Calculated properties

* GaN, pair made of a phosphorus substitutional on nitrogen and a vacancy on the nitrogen sublattice (P_N–V_N), q = +3, point group Cs: RPBE at r2SCAN's lattice average P–Ga bond length over 4 bonds to the defect P 2.222 Å